First-principles data

* reaction Al(dmap)I* → Al(dmap)* + I* on Al/Cu-terminated θ-CuAl2(101), dmap: 1-dimethylamino-2-propoxide: RPBE//rev-vdW-DF2 activation barrier relative to the adsorbed reactant 0.34 eV
* TiN (#225), ordered alloy with zirconium at a site fraction x = 1/8 on the titanium sublattice, neutral Ti7ZrN8 cell of symmetry Fm-3m, in tension along [100], other stresses relaxed: DFT-r2SCAN (remark: not checked against measurements; earlier instabilities weren't tested; the pure host has one before its peak) tensile σ_ideal (first true-stress peak) 32.6 GPa, critical engineering strain εc at peak tensile stress 15 %, solute-induced relative change in the host's ideal strength in tension -4.2 %
* Si(111), with one H on each top Si atom, then modified (added HCl: 3.5 per nm²), recoil ejection of Cl from the surface, kick along the outward normal to the Cl atom, which has 1 Cl-Si bond to the surface and is outermost, 1.15 nm² cell at 0 K, one trajectory after a recoil of 4.271 eV, the departing fragment being the kicked atoms with any ligands that hung on them, less any that have broken away: r2SCAN molecular dynamics M_frag (atomic spheres) at 293.94 fs 0.12 μ_B
* monoclinic ZrO2, carbon-carbon pair (C_O–C_O), charge +1, spin 1/2, on the O site with 3 Zr at a mean 2.09 Å and the O site with 3 Zr at a mean 2.09 Å, about C1 symmetry, nucleus: Zr with 6 O at 2.04 to 2.29 Å and 1 C at 2.36 Å, 3.27 Å from the atom with the most spin: PBEsol on HSE06 geometries (remark: not checked against measurements) ⁹¹Zr quadrupole coupling constant CQ -26.1 MHz
* reaction Ti(N(CH3)2)3(Cp)* → Ti(cyclo[CCHCHCHCH])(N(CH3)2)3* + H* on Si/Ti-terminated C54-TiSi2(131) (axes a < b < c): rev-vdW-DF2 (remark: this method puts whole depositions too far uphill; an adsorbate's ring lies on the surface, and has nearly left its metal) reaction energy with each species adsorbed separately -0.66 eV
* amorphous indium gallium zinc oxide with an atomic ratio of In:Ga:Zn = 3:1:2, O atom (neighbours In at 2.09 Å (which has 6 O), Zn at 2.15 Å (5 O), In at 2.21 Å (6 O), In at 2.29 Å (6 O)), quenched structure 7, no defects, broadening of 1 eV, energy axis shifted so the ZnO peak matches experiment: r2SCAN with a full core hole (remark: not checked against measurements; a learned potential made the glass) O K-edge absorption cross section at the 1st of 2 peaks 1.03 Mb, O K-edge XANES peak height (absolute cross section, 2nd of 2 peaks) 0.84 Mb
* clean anatase TiO2(001) with adsorbed HBr, molecular adsorption, coverage 0.78 nm⁻²: r2SCAN+rVV10 (remark: the real surface's reconstruction is left out; the surface is metastable, as it has a lower form; at best metastable, as a reacted form is lower in r2SCAN+rVV10; a bond of the surface opens) E_def(surface) 0.34 eV, adsorbate contribution to the deformation energy 0.00 eV, interaction energy between the distorted adsorbate and distorted surface -0.86 eV, Ec^nl contribution to E_ads -0.11 eV, adsorption ΔZPE 0.06 eV, maximum harmonic frequency of the adsorbate 2505 cm^-1
* cubic Ir (#225), foreign Al atom on the (111) crystal face, substitutional Al in the topmost Ir layer midway between close-packed steps (type B, triangular microfacet), Al–Al spacing 8.1 Å in the step direction, unreconstructed vicinal (332) with 12.5 Å terraces: DFT-PBEsol z − z(unrelaxed terrace) 0.05 Å, d_min(Al-Ir) 2.71 Å
* non-crystalline WO3, reaction W-O + HCl → W-Cl + H-O of one molecule with one W-O bond, at a typical W–O–W linkage of 124°, breaking bond 1.81 Å, target W bonded to 4 O, leaving O to 2 W: rev-vdW-DF2 on r2SCAN+rVV10 geometries (remark: not checked against measurements; a learned potential made the glass; its cells are open ones, with large voids; the search is unsure in glasses with a metal) energy of the pre-reaction complex relative to the gas-phase molecule and the bare glass -0.47 eV
* uncovered (111) face of Y2O3 in its bixbyite form, F atom (in C5HF6O2; bonded to C, and to Y of the surface) of reacted hexafluoroacetylacetone (enol) (split into C5HF6O2 (on Y) and H (on O)), coverage = 0.52/nm2: r2SCAN ΔSCF on r2SCAN+rVV10 geometries (remark: its lab check passed, but had no case like this; other products may be lower) EB(F 1s) (adsorbate-free surface E_vac = 0, calibrated to one experimental line) 693.75 eV
* zincblende GaAs (#216), oxygen-vacancy pair (O_As–V_Ga), M_tot = 2 μ_B at q = 0, M_tot = 1 μ_B at q = -1: DD-r2SCAN (remark: such values missed their lab check) effective phonon energy ħΩ in charge state 0, along the 0/-1 configuration coordinate 10 meV, Franck–Condon relaxation energy in charge state -1 after a vertical transition from charge state 0 0.25 eV, Huang–Rhys factor on the q = -1 potential energy surface, starting from the q = 0 structure 19, effective phonon energy ħΩ in charge state -1, along the 0/-1 configuration coordinate 12 meV
* ZrO2 on Al2O3 (both amorphous), O atom (bonded to 1 Al at 1.96 Å and 2 Zr at 1.99 to 2.13 Å; 2.3 Å from the defect's centre; 0.9 Å into the amorphous ZrO2 from the interface) at an O vacancy (charge 0; 1.1 Å into the amorphous Al2O3 from the interface) in a stack: PBEsol ΔSCF on HSE06 geometries (remark: atoms' shifts narrowly missed their lab check; one small model of the interface) O 1s BE shift (reference: mean peak position inside the amorphous ZrO2, defect absent) -0.18 eV, oxygen 1s chemical shift excluding final-state screening, referred to the average photoemission line inside the amorphous ZrO2 film without the defect -0.29 eV, O 1s CLS, screening part (ref. mean line inside defect-free a-ZrO2) 0.11 eV
* bare Co(0001), surface Co atom (bonded to 9 Co, and to O of the adsorbate; 0.1 Å above the adsorbate-free surface's top heavy atom) beside reacted WOCl4 (split into Cl3OW (on Co) and Cl (on Co)), coverage 1.19 per nm²: PBEsol ΔSCF on r2SCAN+rVV10 geometries (remark: its lab check passed, but had no case like this; its calibration, in a metal, may not carry over; other products may be lower; about the mean of a spin-split line) binding energy of the Co 2p3/2 photoemission line (zero at the Fermi level, calibrated using one measured line) 778.25 eV
* the gas-phase abstraction ReCl5 + SiCl3 → ReCl4 + SiCl4: ωB97X-D3(BJ) Re–Cl interatomic distance for the bond that reacts in the first reactant 2.29 Å, BO_Mayer(Re–Cl) of the reacting bond in reactant 1 1.04, q(Re) (Hirshfeld, reactant 1) 0.46 e
* short-circuited Ir(001)/KNbO3(001)/Ir(001) capacitor with a tetragonal P4mm film, 16 cation layers, NbO2 below, KO above, fcc Ir lattice-matched to the film, abrupt interfaces, monodomain, polarization oriented toward the top interface, numbering from the bottom interface (P points away from it): r2SCAN+rVV10 (remark: not checked against measurements) DOS at the Fermi level in cation layer 1 0.21 per eV per cation, DOS at the Fermi level in cation layer 2 0.0033 per eV per cation, DOS at the Fermi level in cation layer 3 0.0052 per eV per cation, DOS at the Fermi level in cation layer 4 8.6e-05 per eV per cation, DOS at the Fermi level in cation layer 5 0.00044 per eV per cation, DOS at the Fermi level in cation layer 6 4.7e-06 per eV per cation
* orthorhombic Si2N2O (#36), boron-oxygen pair (B_Si–O_N), charge 0, C1 symmetry, local vibrational mode: the highest of 2, mainly a stretch of O-B: DFT-r2SCAN (remark: may lie within the host's longitudinal optical band) proportion of the vibrational mode's kinetic energy localised on the boron of the defect 0.45, modal KE fraction (O neighbour, 1.38 Å from defect B) 0.26, modal KE fraction (N neighbour, 1.48 Å from defect B) 0.02